r2SCAN gives Ba2Pd4PtSn3 in P-4m2 a plasma frequency of 4.32 eV, a rms Fermi velocity of 5.36 ×10⁵ m/s, a resistivity times mean free path of 14.6 ×10⁻¹⁶ Ω m², a lowest plasma frequency of 2.61 eV, a highest plasma frequency of 4.96 eV and a resistivity times mean free path along best axis of 11.5 ×10⁻¹⁶ Ω m².
r2SCAN+rVV10 gives C20H20Cl2CoN4O10 in P-1 a site moments (Co) of 2.54 μB.
r2SCAN + SOC gives Ta3FeRu2 in Cmmm a magnetic anisotropy constant of 0.86 MJ/m³, a magnetic anisotropy energy of 0.50 meV per magnetic atom, a magnetic anisotropy field of 8.0 T, a magnetic hardness parameter of 3.85, a bound on the energy product of 15 kJ/m³ and a spin magnetisation of 0.27 T.
r2SCAN gives MnNi3Al4 in P4/mmm an elastic constant (C11) of 199 GPa, an elastic constant (C12) of 101 GPa, an elastic constant (C13) of 115 GPa, an elastic constant (C33) of 177 GPa, an elastic constant (C44) of 132 GPa and an elastic constant (C66) of 122 GPa.
r2SCAN+rVV10 gives C22H18Cl2N2Pd in P-1 a bulk modulus of 11 GPa.
r2SCAN predicts that ordered Sc2ZnGa0.5Al0.5 in R-3m has an interband ε2 (3 eV) of 13 and an interband ε2 (5 eV) of 7.2.
r2SCAN gives Ba2CaPuO6 in C2/m an electron mass (along b) of 13 m_e and an electron mass (at 19° from the normal to the ab plane) of 29 m_e.
r2SCAN predicts that Ti4MoIn3 in P4/mmm has a resistivity times mean free path along worst axis of 90.6 ×10⁻¹⁶ Ω m².
r2SCAN+U predicts that Ba8Mn8O23 in Amm2 has an electron mass (along b) of 24 m_e.
r2SCAN+U+rVV10 predicts that CoMn2O6 in C2/m has an elastic constant (C44) of 98.3 GPa, an elastic constant (C55) of 66.7 GPa, an elastic constant (C66) of 44.0 GPa, an elastic constant (C15) of 26.5 GPa, an elastic constant (C25) of 28.2 GPa and an elastic constant (C35) of 104 GPa.
r2SCAN predicts that Zn2InAl in R-3m has a states at the Fermi level per eV per atom of its element (Zn 3d) of 0.009, a states at the Fermi level per eV per atom of its element (In 5s) of 0.10, a states at the Fermi level per eV per atom of its element (In 5p) of 0.26 and a states at the Fermi level per eV per atom of its element (Al 3p) of 0.28.
r2SCAN predicts that K2LiBe2F7 in P-421m has a quadrupole coupling size (Li) of 0.145 MHz, a highest NQR line (Li) of 0.072 MHz, a field gradient Vzz (Be) of 0.32 ×10²¹ V/m², a field gradient's asymmetry (Be) of 0.44, a quadrupole coupling size (Be) of 0.410 MHz and a highest NQR line (Be) of 0.211 MHz.
r2SCAN gives TaNb12Ir3 in Pmmm an interband ε2 (0.5 eV) of 108, an interband ε2 (0.75 eV) of 82, an interband ε2 (1 eV) of 67, an interband ε2 (1.25 eV) of 53, an interband ε2 (1.5 eV) of 45 and an interband ε2 (2 eV) of 37.
r2SCAN predicts that Sr2YRh4Sn3 in P-4m2 has a states at the Fermi level per eV per atom of its element (Sr 4d) of 0.43, a states at the Fermi level per eV per atom of its element (Y 4d) of 0.46, a states at the Fermi level per eV per atom of its element (Rh 4d) of 0.39, a states at the Fermi level per eV per atom of its element (Sn 5s) of 0.029 and a states at the Fermi level per eV per atom of its element (Sn 5p) of 0.40.
r2SCAN gives In7Bi in Fm-3m a nearest neighbours (In–Bi) of 3.38 Å and a nearest neighbours (In–In) of 3.38 Å.
r2SCAN predicts that ThIn3 in Pm-3m has a permittivity at 633 nm (ε1) of -11 and a permittivity at 633 nm (ε2) of 23.
r2SCAN predicts that La4Sn2P in C2/m has a plasma frequency of 2.12 eV, a rms Fermi velocity of 2.91 ×10⁵ m/s, a resistivity times mean free path of 34.6 ×10⁻¹⁶ Ω m², a lowest plasma frequency of 1.52 eV, a highest plasma frequency of 2.52 eV and a resistivity times mean free path along best axis of 27.1 ×10⁻¹⁶ Ω m².
r2SCAN predicts that YbFe2Al10 in Cmcm has a shear modulus of 74.9 GPa, a Young's modulus of 179 GPa, a Poisson ratio of 0.20, a density of 4.62 g/cm³, a hydrostatic bulk modulus of 98.5 GPa and a universal anisotropy index of 0.05.
r2SCAN gives Zr2PdGa3 in Cm a formation energy of -0.72 eV/atom.
r2SCAN predicts that MoNi2Pt6 in C2/m has a unscreened plasma energy of free electrons of 3.44 eV, a least unscreened plasma energy over polarisations of 3.19 eV, a plasmonic quality −ε1/ε2 at 633 nm of 0.59, a sunlight absorbed by an opaque piece of 27 %, a daylight through a 10 nm film of 12 % and a width of hyperbolic range of 0.00 eV.
r2SCAN gives Au2AlSn in P21/m a states at the Fermi level per eV per atom of its element (Au 5d) of 0.073, a states at the Fermi level per eV per atom of its element (Al 3p) of 0.30, a states at the Fermi level per eV per atom of its element (Sn 5s) of 0.12 and a states at the Fermi level per eV per atom of its element (Sn 5p) of 0.35.
r2SCAN+rVV10 gives potassium germanium tribromide in Pna21 a volume of 32.1 Å³/atom.
r2SCAN+rVV10 gives C16H20Br6N6O2Re in P-1 an effective density of valence states at 300 K of 8.4e+20 per cm³, a distance to the next valence band of its spin of 0.00 eV and a distance to the valence top of the other spin of 0.60 eV.
r2SCAN+rVV10 predicts that RbLi2SbI6 in R-3 has a highest NQR line (I) of 170 MHz.
r2SCAN+rVV10 shifted to the HSE06 gap predicts that AgGeO3 in Pmma has a theoretical onset above band gap of 0.11 eV, an onset of direct absorption at 10 per μm of 2.27 eV, a direct absorption at 589 nm of 0.00 per μm and an efficiency of an ideal solar cell 0.5 μm thick by direct absorption of 14.7 %.
r2SCAN gives SrAg2F6 in P21/m a shear modulus of 22.4 GPa, a Young's modulus of 57.4 GPa, a Poisson ratio of 0.28, a density of 5.19 g/cm³, a hydrostatic bulk modulus of 42.9 GPa and a universal anisotropy index of 0.30.
r2SCAN+U predicts that Tl3Zn2NiF9 in P-3m1 has an electron density of states mass of 2.8 m_e, an effective density of conduction states at 300 K of 1.2e+20 per cm³, a distance to the next conduction band of its spin of 0.18 eV, a hole mass of 1.9 m_e, a hole density of states mass of 5.9 m_e and an effective density of valence states at 300 K of 3.6e+20 per cm³.
r2SCAN shifted to the HSE06 gap predicts that K2YF5 in Pnma has an onset of direct absorption at 1 per μm of 9.43 eV, a theoretical onset above band gap of 0.21 eV, an onset of direct absorption at 10 per μm of 10.14 eV, a direct absorption at 589 nm of 0.00 per μm and an efficiency of an ideal solar cell 0.5 μm thick by direct absorption of 0.0 %.
r2SCAN gives YMn2Al in Pmc21 a field gradient Vzz (Y) of -3.73 ×10²¹ V/m², a field gradient's asymmetry (Y) of 0.43, a field gradient Vzz (Al) of 1.74 ×10²¹ V/m², a field gradient's asymmetry (Al) of 0.58, a quadrupole coupling size (Al) of 6.16 MHz and a highest NQR line (Al) of 1.75 MHz.
r2SCAN shifted to the HSE06 gap gives beta-disodium diuranate a refractive index at 589 nm (along b) of 1.99, a refractive index at 589 nm (at 53° from a) of 2.02 and a refractive index at 589 nm (at 31° from c) of 2.03.
r2SCAN predicts that RaSr2F6 in I4/mmm has an electron density of states mass of 0.60 m_e, an effective density of conduction states at 300 K of 1.2e+19 per cm³, a distance to the next conduction band of 1.32 eV, a hole mass of 4.9 m_e, a hole density of states mass of 11 m_e and an effective density of valence states at 300 K of 9.1e+20 per cm³.
r2SCAN predicts that ScFe4Ge6 in Fmm2 has a mean Bader charge (Sc) of 1.61 e, a mean Bader charge (Fe) of -0.20 e and a mean Bader charge (Ge) of -0.14 e.